Computed values

## Cu₄Sn₃Bi [Pmm2, #25]
r2SCAN results
lattice constant a: 4.209 Å
lattice constant b: 5.067 Å
lattice constant c: 7.259 Å
density: 8.788 g/cm³
mean distance to the nearest neighbour: 2.613 Å
mean distance from Sn to its 6 nearest neighbours: 2.724 Å

## pyrochlore Bi₂Pt₂O₇
r2SCAN results
lattice constant a: 10.42 Å
measured: a = 10.36 Å (face-centred cubic)

## V₅S₈ [C2/m, #12], Cu on the vanadium site (Cu_V) (site 1 of 3), 1 out of 10
PBEsol results
lattice constant a: 11.09 Å
lattice constant b: 6.494 Å
lattice constant c: 7.767 Å
mean distance from the doped site to its 6 nearest neighbours: 2.391 Å
change in volume per atom: 0.182 %

## Zr4Cu6AlGa [Fmm2]
r2SCAN results
remark: doubtful
lattice constant a: 5.800 Å
lattice constant b: 8.682 Å
lattice constant c: 15.02 Å

## skippenite (Bi₂Se₂Te), Ge on the Te site (GeTe), 1 out of 7
r2SCAN+D3(BJ) results
lattice constant a: 4.219 Å
lattice constant c: 29.49 Å
mean distance from the doped site to its 6 nearest neighbours: 3.061 Å
change in volume per atom: -2.296 %

## CdSnS2 [P4/mmm], Ga substituting for Sn, 1 in 8
r2SCAN+rVV10 results
lattice constant a: 3.939 Å
lattice constant c: 5.551 Å
mean distance from the doped site to its 6 nearest neighbours: 2.714 Å
change in volume per atom: -1.854 %

## C-type Gd₂O₃, Er on the Gd site (ErGd) (site 2 of 2), 1 out of 16
PBEsol results
lattice constant a: 10.71 Å
mean distance from the doped site to its 6 nearest neighbours: 2.269 Å
change in volume per atom: -0.438 %

## KZn₄P₃ [R3̄m, #166], Ga on the Zn site (GaZn) (4-fold site), 1 out of 16
r2SCAN results
lattice constant a: 4.032 Å
lattice constant c: 34.17 Å
mean distance from the doped site to its 4 nearest neighbours: 2.466 Å
change in volume per atom: 0.646 %

## Hf₂Fe₁₂P₇ [P6̄, #174], Zr on the Hf site (ZrHf) (18-fold site), 1 out of 4
PBEsol results
lattice constant a: 8.735 Å
lattice constant c: 3.540 Å
mean distance from the doped site to its 18 nearest neighbours: 2.893 Å
change in volume per atom: 0.157 %

## HfMoSb₄ [Cm, #8]
r2SCAN results
lattice constant a: 10.31 Å
lattice constant b: 3.669 Å
lattice constant c: 8.439 Å
density: 9.118 g/cm³
mean distance to the nearest neighbour: 2.857 Å
β of the conventional cell: 119.7 °

## Ga₂AlAsSb₂ [Cm, #8], Ge on the Al site (GeAl), 1 out of 6
r2SCAN results
lattice constant a: 14.02 Å
lattice constant b: 4.276 Å
lattice constant c: 5.997 Å
mean distance from the doped site to its 4 nearest neighbours: 2.635 Å

## Sc₂ZnSnN₄ [Pm, #6]
r2SCAN results
lattice constant a: 5.330 Å
lattice constant b: 3.470 Å
lattice constant c: 6.028 Å

## 1T-TiS2 [P-3m1], Ag substituting for Ti, 1 in 9
r2SCAN+D3(BJ) results
lattice constant a: 3.415 Å
lattice constant c: 5.690 Å
mean distance from the doped site to its 6 nearest neighbours: 2.513 Å
change in volume per atom: 0.532 %

## Cd₄SnS₄Se [R3m, #160]
r2SCAN results
lattice constant a: 3.936 Å
lattice constant c: 48.29 Å
density: 5.963 g/cm³
mean distance to the nearest neighbour: 2.761 Å
shortest distance between two atoms: 2.727 Å

## Pd₃Cu₄ [R3̄, #148], Ag on the Cu site (AgCu) (next to 8 Cu), 1 out of 16
r2SCAN results
lattice constant a: 11.15 Å
lattice constant c: 5.159 Å
mean distance from the doped site to its 8 nearest neighbours: 2.635 Å
change in volume per atom: 1.446 %

## CaAl2O4 [P21/m], Na substituting for Ca, 1 in 4
r2SCAN results
lattice constant a: 5.550 Å
lattice constant b: 3.734 Å
lattice constant c: 7.117 Å
mean distance from the doped site to its 7 nearest neighbours: 2.479 Å
change in volume per atom: 0.074 %